Ba₂Al₃InO₈ (P3) | r²SCAN | ρ_calc 4.466 g/cm3 | mean nearest-neighbor separation 1.925 Å | unit cell dimension a 5.326 Å | cell length c 9.059 Å | mean separation ⟨d⟩ between aluminum and its 4 closest neighbors 1.753 Å | mean separation ⟨d⟩ between indium and its 4 closest neighbors 2.025 Å
V₂Co₃Ni (Cmmm), at 2.5 GPa | HSE | theoretical electronic band gap 0.00 eV
Cs₃AuBr₂ (I4/mmm) | GGA-PBEsol | lowest optical phonon frequency at Γ (imaginary shown as negative) 17.02 cm^-1 | mean high-frequency relative permittivity 3.070 | direction-averaged n(0) 1.752 | optical birefringence (extraordinary minus ordinary) -0.029
RbO2Cl (Cmcm), on the lattice of KO2Cl | HSE | theoretical electronic band gap 4.03 eV
Rb2NaInCl4 (P2/m) | r²SCAN (remark: without LO-TO splitting) | highest phonon wavenumber at q = 0 (without LO–TO splitting) 167 cm^-1
Pd5SiP (P4/mmm) | PET-OMat-S (machine-learned potential) | elastic tensor component C44 59.35 GPa | νH 0.357 | longitudinal sound speed in the polycrystalline material 5.049 km s⁻¹ | transverse acoustic velocity vT in polycrystalline form 2.383 km s⁻¹ | ΘD (elastic) 325.0 K
InGaAlSb₃ (C222₁) | r²SCAN+D4 | theoretical direct gap Eg,dir 0.734 eV
MgAg₂SiTe₄ (I-42m), -2% biaxial strain in the (100) plane | WC | theoretical electronic band gap 0.50 eV
Sc₄FeRu₃ (Im-3m) | MACE-MPA-0 (machine-learned potential) | transverse acoustic velocity vT in polycrystalline form 2.810 km s⁻¹ | ΘD (elastic) 368.8 K
MgAl₂Se₄ (Fd-3m) | AM05 | lowest optical phonon frequency at Γ (imaginary shown as negative) 83.90 cm^-1
Ta₄WRu (P4/mmm) | GGA-PBEsol | bulk resistivity at room temperature 9.2 μΩ cm
BeZnS₂ (P-4m2) | PET-MAD-S 1.6 (machine-learned potential) (remark: without LO-TO splitting) | highest phonon wavenumber at q = 0 (without LO–TO splitting) 573 cm^-1
CdZn₄S₃Te₂ (R3m) | PET-OMAD-S (machine-learned potential) | bulk modulus B0 59 GPa
ZrTe₂Se (P2₁/m) | r²SCAN+D3(BJ) | mean separation ⟨d⟩ between selenium and its 4 closest neighbors 2.795 Å
Cu₂SnS₃ (dicopper tin trisulfide) (Imm2), -2% biaxial strain in the (001) plane | r²SCAN-L | DOS within ~0.2 eV of EF 0.048 states/eV per atom
MgCdGe₂As₄ (I-4) | PBE0 | lowest optical phonon frequency at Γ (imaginary shown as negative) 60.80 cm^-1